Simulation summary

PBEsol run on wurtzite AlN with Ca on 8.33% of the cation sites and Ti on 8.33% of the cation sites, (0001) film at +3% biaxial strain, one quasi-random Al40Ca4Ti4N48 cell (remark: not checked against measurements) finished: static dielectric constant perpendicular to c at fixed strain = 10.24, ε33^S (static) = 13.41
r2SCAN+rVV10 run on wurtzite GaN co-doped with Zn (4.17% of cation sites) and Ge (4.17% of cation sites), 0 GPa, Ga44Zn2Ge2N48 quasirandom supercell, single configuration (remark: not checked against measurements) finished: static dielectric constant perpendicular to c at fixed strain = 9.66, ε33^S (static) = 10.65
r2SCAN run on wurtzite ZnO with Cd on 25% of the cation sites, (0001) film at -1% biaxial strain, one quasi-random Zn36Cd12O48 cell (remark: not checked against measurements) finished: static dielectric constant perpendicular to c at fixed strain = 9.61, ε33^S (static) = 10.45
r2SCAN+rVV10 run on wurtzite AlN co-doped with Ga (8.33% of cation sites) and Lu (8.33% of cation sites), 0 GPa, Al40Ga4Lu4N48 quasirandom supercell, single configuration finished: static dielectric constant perpendicular to c at fixed strain = 8.36, ε33^S (static) = 9.87
r2SCAN+rVV10 run on dysprosium-doped wurtzite GaN (25% of cation sites), 0 GPa, Ga36Dy12N48 quasirandom supercell, single configuration (remark: not checked against measurements) finished: static dielectric constant perpendicular to c at fixed strain = 11.03, ε33^S (static) = 13.36
r2SCAN run on wurtzite GaN with Lu on 16.7% of the cation sites, (0001) film at -3% biaxial strain, one quasi-random Ga40Lu8N48 cell (remark: not checked against measurements) finished: static dielectric constant perpendicular to c at fixed strain = 9.58, ε33^S (static) = 11.02
LDA run on Ti/C co-substituted wurtzite Al0.75Sc0.25N (8.33% of cation sites Ti, 8.33% of anion sites C), 0 GPa, Al32Sc12Ti4C4N44 quasirandom supercell, single configuration finished: static dielectric constant perpendicular to c at fixed strain = 10.55, ε33^S (static) = 15.63
r2SCAN run on wurtzite AlN co-doped with Sr (8.33% of cation sites) and Ge (8.33% of cation sites), 0 GPa, Al40Sr4Ge4N48 quasirandom supercell, single configuration finished: static dielectric constant perpendicular to c at fixed strain = 8.77, ε33^S (static) = 11.24